According to G₀W₀@r2SCAN, B$_6$Na$_3$O$_{13}$V in P2$_1$2$_1$2$_1$ (on the r2SCAN structure) has a calculated direct band gap of 6.45 eV.